compound  system  functional  remark  molecular adsorption energy (negative if bound) [eV]
a-Si3N4 with an areal density of 4.3 per nm² for NH2 and 4.3 per nm² for NH  dichlorodimethylsilane adsorbed, 1.16 nm² surface unit cell  r2SCAN+rVV10  not checked against measurements; one patch of a glass that a learned potential made; the slab has a lower form  -0.58
clean tungsten (110) surface  CF3C2H4SH adsorbed, 1.13 nm² surface unit cell  RPBE//r2SCAN+rVV10  not checked against measurements  -0.76
hydroxylated m-ZrO2(-111), bridging OH coverage 4.5 nm⁻²  HfCl4 adsorbed on a full inhibitor layer of aniline (bound by aniline + OH* → C6H6N* + H2O; 2.3 per nm²), 1.33 nm² surface unit cell  r2SCAN+rVV10  not checked against measurements; includes a rearrangement of the surface  -1.58
bare TiN(100)  (1-ethyl-1,4-cyclohexadiene)(ethylbenzene)ruthenium adsorbed on a full inhibitor layer of ethanol (bound by EtOH → C2H5O* + ½ H2; 6.7 per nm²), less one molecule per cell,, 1.78 nm² cell  rev-vdW-DF2//r2SCAN+rVV10  not checked against measurements; its electronic state is in doubt  -0.66
methylated amorphous SiO2 (a model of SiOCH), with 2.8 Si-CH3 and 1.4 OH per nm²  PCl3 adsorbed, 1.45 nm² cell  r2SCAN+rVV10  not checked against measurements; one patch of a glass that a learned potential made; the slab may have a lower form  -0.51
amorphous Al2O3 with 7.2 OH per nm²  butylamine adsorbed, 1.11 nm² cell  rev-vdW-DF2//r2SCAN+rVV10  not checked against measurements; one patch of a glass that a learned potential made; the slab has a lower form  -1.57
Ge(100)-(2×1), with one H on each dimer atom  PH3 adsorbed, 1.28 nm² cell  HSE06-D3(BJ)//r2SCAN+rVV10  not checked against measurements  -0.33
amorphous TiO2 with 4.1 OH per nm², carrying the product of O-H* + MoOF4 → O-MoOF3* + HF  H2 adsorbed, 1.46 nm² cell  r2SCAN+rVV10  not checked against measurements; one patch of a glass that a learned potential made; the reference surface relaxed to a lower form  -0.15